Task: estimate the ωB97M-V//ωB97X-D3(BJ) result for the reaction CdH₂⁺(g) → CdH⁺(g) + H(g) (remark: not checked against measurements).
Answer: reaction energy for dissociation at 0 K 0.40 eV

Task: estimate the HSE06 result for a silicon dangling bond with three oxygen neighbors close to the interface of nitrided SiO₂ with Si(110) (a-SiO₂ side of interface 1, d = 6.1 Å) (remark: one site in one model).
Answer: total spin magnetisation in charge state +1 0.00 μB, nearest-neighbour distance of the Si atom (Si–O), q = +1 1.542 Å and IAO charge of the Si atom, charge state +1 1.92 e

Task: estimate the r²SCAN result for Cu on an interstitial site at the Shockley partial with a 90° angle between Burgers vector and dislocation line in cubic silicon in Fd3̄m (Burgers vector 1/6⟨112⟩, line along ⟨110⟩, glide plane (111), core structure: glide set, with the double-period reconstruction, one defect per 15.4 Å of line).
Answer: shortest bond length of Cu at the dislocation core in the +1 charge state 2.38 Å, Löwdin charge on Cu at the dislocation core in charge state +1 0.80 e, distance r from the core center, most stable site, charge state +1 1.5 Å and percentage excess in Voronoi volume, in the pristine core, at its preferred site in charge state +1 1.7 %

Task: estimate the r²SCAN+rVV10 result for a free-standing (001) slab of antipolar orthorhombic (Pbca) HfO₂ with 6 cation layers (planes indexed in a 10.0 × 5.2 × 5.0 Å lattice, strained by -1.5% along both in-plane axes, bare surfaces) (remark: the same calculation in HSE06 missed its lab check; the k-mesh can miss a band edge).
Answer: ionization energy (IE) from the bulk VBM to the mean vacuum level of the two faces 7.79 eV

Task: estimate the LC-ωPBE-D3(BJ)/SMD//B3LYP-D4 result for H₃O⁺-mediated Ga–N bond hydrolysis in Ga(OH)₂(H₂O)–NH₂ (GaN cluster model) in aqueous solution (3 more waters included explicitly, 1 mol dm⁻³ etchant, proceeds by hydrolysis) (remark: this method missed its lab check; the metal has fewer neighbors than in many solids, so may react far more easily than its film; the metal may hold too few waters; ωB97M-V's barriers on metals are below measured ones).
Answer: Gibbs energy of activation at 25 °C taken as the largest increase from the reactants or any preceding minimum 48.1 kJ mol⁻¹ and log₁₀(k_TST/s⁻¹) per bond (25 °C, [etchant] = 1 M) 4.4

Task: estimate the scalar-relativistic ωB97M-V result for an isolated pair of neutral Li and C atoms (lowest electronic state found, relative to the separate atoms) (remark: not checked against measurements).
Answer: energy relative to the separated atoms at R = 1.2 Å 2.464 eV, energy relative to the separated atoms at R = 1.3 Å 0.484 eV, energy relative to the separated atoms at R = 1.4 Å -0.841 eV and energy relative to the separated atoms at R = 1.5 Å -1.698 eV

Task: estimate the r²SCAN+rVV10 result for ZrO₂ in the tetragonal P42/nmc structure with Be replacing 9.38% of the cations, charge-balanced by vacancies on 4.69% of the O sites (zero pressure, one Zr₂₉Be₃O₆₁ SQS) (remark: not checked against measurements; the tetragonal cell is distorted, and is tetragonal only on average).
Answer: min(a_pc, b_pc, c_pc) 5.084 Å, middle pseudocubic lattice parameter 5.111 Å and largest of the three pseudocubic cell lengths 5.132 Å

Task: estimate the r²SCAN+rVV10//rev-vdW-DF2 result for Al(acac) adsorbed on Rh(111) (acac: acetylacetonate) (remark: the same calculation in rev-vdW-DF2 missed its lab check; the slab's lower magnetic state isn't used).
Answer: E_f (vs. Al(s), CH₄(g), H₂O(g), H₂(g)) 2.21 eV